GGA-PBEsol gives Pb4SnSe5 [No. 139] a lattice constant a of 4.292 Å, a lattice constant c of 30.36 Å, a density of 7.973 g/cm³, a mean distance to the nearest neighbour of 3.014 Å and a shortest distance between two atoms of 2.972 Å.
rigid-ion Morse (force field) predicts that SnSiO4 [I41/amd] has a volume of 10.7 Å³ per atom.
HSE06@PBE gives the (11-20) surface of ZnSiN2 [R3m] (6.1 Å film) a calculated band gap of 2.72 eV.
r²SCAN predicts that Ga substituting for Al in Nb2AlC MAX phase [P63/mmc] (1 in 8) has a substitution energy of 0.02 eV.
HSE gives a (001) film of TiO2 (about 14 Å thick, with sulfur in place of the outermost oxygen) a calculated smallest direct gap of 3.344 eV.
HSE06@PBE predicts that the (10-10) surface of ordered CsCl0.5Br0.5 [No. 166] (film thickness 5.9 Å) has a calculated band gap of 5.01 eV.
r²SCAN+D3(BJ) predicts that a sheet of SiSSe [No. 156] (2L) (remark: doubtful) has an ionization potential of 6.27 eV.
HSE06@PBE predicts that the (11-20) surface of ordered Mg0.5Zn0.5Te [No. 156] (film thickness 4.4 Å) has an ionization potential of 6.32 eV.
r²SCAN predicts that Mo3C2P [R32] has a density of states within about 0.4 eV of the Fermi level of 0.274 states/eV per atom.
GGA-PBE gives PdSi [No. 198] a lattice constant a of 4.884 Å, a density of 7.666 g/cm³, a mean distance to the nearest neighbour of 2.581 Å and a shortest distance between two atoms of 2.581 Å. Experiment gives PdSi (Pnma) a density of 7.69 g/cm³.
PBEsol+D3 gives Pb incorporated on the In sublattice (Pb_In) (site 2 of 3) in ordered In0.6Al0.4As0.2Sb0.8 [No. 8] (site fraction 1/9) (remark: doubtful: it includes the strain energy of another functional's geometry) a substitution energy of 0.84 eV.
DFT-LDA predicts that CsKAgInCl6 [No. 216] has a mean electron effective mass of 0.25 electron masses.
PBE+SOC predicts that a (100) film of MgSn (approximately 11 Å thick, indexed in the ordered unit cell, with Cd on the outermost Mg sites) has a work function of 3.90 eV.
GGA-PBE gives a neutral C self-interstitial (C_i) in 4H-SiC (supercell of 32 atoms, under carbon-rich conditions) a formation energy of 6.64 eV.
r²SCAN gives Ti incorporated on the Nb sublattice (Ti_Nb) (site 1 of 2) in ordered K0.5Li0.5NbO3 [No. 5] (site fraction 1/6) a net spin moment of the cell of 1 μB and a largest spin moment on one atom of 0.432 μB.
r²SCAN predicts that the (100) surface of BaPtSi3 [No. 107] (film thickness 4.4 Å) has a density of states within about 0.2 eV of the Fermi level of 0.476 states/eV per atom.